We ran BEEF-vdW on NdZnAl (P-62m) and found that its mean density of states in a window of roughly ±0.2 eV centred on EF is 1.350 states/eV per atom, its electron spin polarization in an energy window around EF is 62.45 % and its maximum local spin moment is 3.266 Bohr magnetons.
We ran SOGGA on CdRhTe (F-43m) and found that its mean density of states in a window of roughly ±0.2 eV centred on EF is 0.541 states/eV per atom, its average vF is 5.723 10⁵ m/s, its G_Hill is 21.44 GPa, its VRH Young's modulus is 60.55 GPa, its second-order elastic constant C11 is 151.4 GPa and its second-order elastic constant C12 is 95.83 GPa.
We ran DFT (r2SCAN) on HfTiZr4Si4 (P4/m) (under biaxial strain of -2% in the (001) plane) and found that its mean density of states in a window of roughly ±0.2 eV centred on EF is 0.860 states/eV per atom, its energy difference ΔE with respect to the unstrained lattice is 13.39 meV atom⁻¹ and its average in-plane stress (σxx + σyy)/2 (tensile > 0) is -5.898 GPa.
We ran DFT-PBEsol on Hg2Li2SrP2 (R-3m) and found that its mean density of states in a window of roughly ±0.2 eV centred on EF is 0.511 states/eV per atom.